Calculated properties

Task: estimate the LDA result for perovskite SrHfO3 ((111) film at +2% biaxial strain, space group P21/c, pseudocubic axes a ≤ b ≤ c) (remark: not checked against measurements).
Answer: unit-cell edge length a 4.066 angstrom, length of lattice vector b 4.066 angstrom, length of lattice vector c 4.073 angstrom, Vf.u. 67.28 Å^3, average M–X–M angle between connected octahedra 156.3 degrees and largest cell-angle deviation Δθ_max from 90° 1.5 degrees

Task: estimate the r2SCAN+rVV10 result for Mg-Sn codoped zincblende AlN with 4.17% and 4.17% of the cations replaced, respectively (stress-free, one quasi-random Al44Mg2Sn2N48 cell) (remark: not checked against measurements).
Answer: unit-cell edge length a 4.401 angstrom

Q: What does LDA give for B3-type ZnO with Cd at 25% cation-site occupancy (stress-free, one quasi-random Zn36Cd12O48 cell) (remark: not checked against measurements)?
A: The unit-cell edge length a is 4.608 angstrom.

Task: estimate the PBEsol result for B20 cobalt monosilicide.
Answer: lattice parameter along the a axis 4.3857 angstrom
Experimentally, it has a = 4.447 Å (FeSi type (B20), X-ray diffraction).